| compound | space group | system | theory | remark | result | lab value |
|---|---|---|---|---|---|---|
| L12 NbRu3 | Pm-3m | (111) surface, 11.2 Å film | DFT (PBEsol) | - | N(E) within ~0.2 eV of E_F 1.214 states/eV per atom | - |
| fluorite-type Al2Cu | Fm-3m | - | DFT-LDA | - | N(E) within ~0.2 eV of E_F 0.277 states/eV per atom; ⟨v_F⟩ 11.52 10⁵ m/s | - |
| WMo₂AlN₄(010) surface | Cm, No. 8 | 7.7 Å slab | DFT (PBE) | - | N(E) within ~0.2 eV of E_F 0.432 states/eV per atom | - |
| Fe₅PtNi₄(110) surface | Pmmm, No. 47 | 6.3 Å slab | r2SCAN meta-GGA | - | N(E) within ~0.2 eV of E_F 0.809 states/eV per atom; spin polarisation in the vicinity of the Fermi level -53.92 %; largest local magnetic moment (spin contribution) 3.218 μB | - |
| marcasite-type NiAs₂(100) surface | - | 4.7 Å slab | DFT (PBE) | - | N(E) within ~0.2 eV of E_F 0.629 states/eV per atom | - |
| CoAl₂(11-20) surface | P-3m1, No. 164 | 5.5 Å slab | DFT (PBEsol) | - | N(E) within ~0.2 eV of E_F 0.893 states/eV per atom; spin polarisation in the vicinity of the Fermi level -29.52 %; largest local magnetic moment (spin contribution) 1.043 μB | - |
| marcasite-type CuSe₂(100) surface | - | 15.0 Å slab | rVV10 | - | N(E) within ~0.2 eV of E_F 0.449 states/eV per atom | - |
| ScNbS₄ | P2/m, No. 10 | 2D sheet, 1-layer-thick film | DFT (PBEsol) | - | N(E) within ~0.2 eV of E_F 0.109 states/eV per atom | - |
| Pd2AgSn2 | P3m1 | (11-20) surface, 6.7 Å film | r2SCAN meta-GGA | doubtful | N(E) within ~0.2 eV of E_F 0.360 states/eV per atom | - |
| hexagonal close-packed Ni | - | - | DFT-LDA | - | N(E) within ~0.2 eV of E_F 1.947 states/eV per atom; ⟨v_F⟩ 2.174 10⁵ m/s; spin polarisation in the vicinity of the Fermi level -80.85 %; largest local magnetic moment (spin contribution) 0.570 μB | Ni (fcc, Fm-3m): ordered moment = 0.6 μB (for Ni, 0 K, neutron diffraction) |
| C54 TiGe₂(010) surface | - | 8.5 Å slab | DFT (PBE) | - | N(E) within ~0.2 eV of E_F 0.538 states/eV per atom | - |
| 1T-TaSe₂ | - | 2D sheet, 3 layers thick | optB88-vdW | - | N(E) within ~0.2 eV of E_F 0.581 states/eV per atom | - |
| Nb₂WRuN₃ | Imm2, No. 44 | - | DFT (PBE) | - | N(E) within ~0.2 eV of E_F 0.637 states/eV per atom | - |
| CoNi2Si6 | Immm | (100) surface, 3.8 Å film | r2SCAN meta-GGA | doubtful | N(E) within ~0.2 eV of E_F 0.274 states/eV per atom | - |
| CoPdSi₂ | P2₁, No. 4 | - | DFT (PBE) | - | N(E) within ~0.2 eV of E_F 0.422 states/eV per atom | - |
| ordered Zr₀.₅Ti₀.₅N(11-20) surface | P-6m2, No. 187 | 6.2 Å slab | DFT-LDA | - | N(E) within ~0.2 eV of E_F 0.568 states/eV per atom | - |